Simulation summary

## CrMoCSi in R3m
SevenNet-l3i5 (machine-learned potential) results
formation energy: -0.16 eV per atom

## InGaAlN3 in No. 9
HSE06@PBE results
theoretical energy band gap: 2.46 eV

## Fe2Co3Pt3 in No. 115
RPBE results
remark: doubtful: it includes the strain energy of another functional's geometry
formation energy: -0.14 eV per atom

## ordered WS1.5Se0.5 in No. 156
HSE06@PBE results
theoretical energy band gap: 1.27 eV

## TiCrAlC in No. 164, (0001) plane strained biaxially by +2%
GGA-PBE results
cell parameter a: 3.022 Å
lattice constant c: 12.97 Å
ρ: 4.496 g/cm^3
mean distance to the closest neighbouring atom: 2.209 Å
distance from chromium to the closest atom in its first coordination shell: 2.008 Å
maximum first-shell Cr–neighbour separation r_max: 2.008 Å

## Li2InAlSe4 in I-4
PBE0@PBE results
theoretical smallest valence-to-conduction band gap at the same k-point: 3.821 eV

## ZrGeSi2O8 in No. 12, external pressure of 8 GPa
r²SCAN results
hole eff. mass (directional harmonic avg.): 1.475 m_0

## BaCaVO4 in I4mm
GGA-PBE results
volume: 13.8 Å3/atom

## Ba3Ti2SnO9 in Pmm2
rigid-ion Morse (force field) results
remark: doubtful
Voigt–Reuss–Hill shear modulus: 90.78 GPa
VRH Young's modulus: 228.9 GPa
isotropic Poisson ratio (VRH): 0.261
aggregate compressional wave velocity VP: 6.598 km s⁻¹
polycrystalline transverse sound velocity: 3.754 km s⁻¹
θD from the mean sound velocity: 525.1 K

## BiScO3 in No. 99
HSE results
theoretical smallest valence-to-conduction band gap at the same k-point: 3.526 eV

## ZnSnN2 in No. 156, with the lattice vectors of ZnGeN2
GGA-PBE results
mean distance to the closest neighbouring atom: 1.956 Å
average distance from the Sn site to its 4 nearest neighbors: 2.023 Å

## BaSrHf2O6 in No. 44, shear strain of +2.25% between the [100] and [010] directions
r²SCAN results
E(ε) − E(0): 1.949 meV per atom
τ_shear: 2.125 GPa

## Cs2YAsSe in P-6m2
PBE0 results
remark: doubtful: the step to a band edge, which was taken from another method's bands, may not hold here
theoretical energy band gap: 1.18 eV

## HfZrTi2Si4 in Pmmm
r²SCAN results
D(E) averaged from about 0.2 eV below to about 0.2 eV above EF: 0.524 states/eV per atom

## Na2CdSiO4 in No. 20
MACE-MPA-0 (machine-learned potential) results
K0: 64 GPa

## Sr3HfTi2O9 in No. 123
vdW-DF results
hole eff. mass (directional harmonic avg.): 1.465 m_0

## KAlO2 in Fd-3m
GGA-PBEsol results
electron band mass: 0.43 m_0

## CaWO4 in No. 141
r²SCAN results
elastic stiffness coefficient c33: 154.3 GPa
elastic stiffness coefficient c44: 24.33 GPa
isotropic Poisson ratio (VRH): 0.337
aggregate compressional wave velocity VP: 4.759 km s⁻¹
polycrystalline transverse sound velocity: 2.357 km s⁻¹
θD from the mean sound velocity: 319.2 K
expt.: CaWO4 (I41/a): Debye temperature = 355 K; CaWO4 (tetragonal, I41/a): Poisson's ratio = 0.31 (293 K, Hill average of single-crystal elastic constants), longitudinal speed of sound = 4.697 km/s (293 K, Hill average of single-crystal elastic constants), transverse speed of sound = 2.472 km/s (293 K, Hill average of single-crystal elastic constants)

## BN in F-43m, +1.5% biaxial strain in the (111) plane
GW (G₀W₀@PBE) results
theoretical energy band gap: 5.97 eV
expt.: unstrained BN (zincblende, F-43m): band gap = 6.4 eV (300 K)

## In3AlO6 in R-3, R3 order with 12% unlike pairs
SevenNet-0 (machine-learned potential) results
K0: 164 GPa

## Nb6CoCu in Pm-3, +1.6% uniaxial strain along [001]
DFT-LDA results
D(E) averaged from about 0.2 eV below to about 0.2 eV above EF: 0.947 states/eV per atom
E(ε) − E(0): 3.858 meV per atom

## rock-salt MgTe, initially in the B1 phase
RPBE results
remark: doubtful: it includes the strain energy of another functional's geometry
relative energy vs. the sphalerite-type polymorph: 76.26 meV per atom

## TaSiC2 in No. 160
optB88-vdW results
D(E) averaged from about 0.2 eV below to about 0.2 eV above EF: 0.384 states/eV per atom
mean Fermi speed: 3.706 10⁵ m/s

## LaSe in Fm-3m, on the lattice of LaTe
DFT-LDA results
D(E) averaged from about 0.2 eV below to about 0.2 eV above EF: 0.881 states/eV per atom
mean Fermi speed: 4.829 10⁵ m/s

## Ga5AlP3Sb3 in No. 156
MACE-MPA-0 (machine-learned potential) results
volume: 25.2 Å3/atom

## La3ScO6 in No. 146, (0001) plane strained biaxially by +0.8%
GGA-PBEsol results
out-of-plane strain normal to (0001): -0.654 %

## GaAlAsSb in No. 25
HSE results
theoretical energy band gap: 0.79 eV

## KNaAl2Te4 in No. 97, +3% uniaxial deformation along [001]
GGA-PBEsol results
remark: without LO-TO splitting
highest-frequency Γ mode without LO–TO splitting: 326 1/cm

## Cd2Hg2SeTe3 in No. 160, (0001) plane strained biaxially by +1.5%
PET-MAD-S 1.6+D3(BJ) (machine-learned potential) results
volume: 33.8 Å3/atom

## wurtz-stannite Li2CdSnS4, (010) plane strained biaxially by +1.5%
HSE06@PBE results
theoretical smallest valence-to-conduction band gap at the same k-point: 2.865 eV
expt.: unstrained Li2CdSnS4 (orthorhombic, Pmn21): band gap = 3.26 eV

## CdHgTe2 in P4/mmm
GGA-PBE results
D(E) averaged from about 0.4 eV below to about 0.4 eV above EF: 0.418 states/eV per atom

## LaV2BiO6 in No. 155
GGA-PBEsol results
volume: 11.6 Å3/atom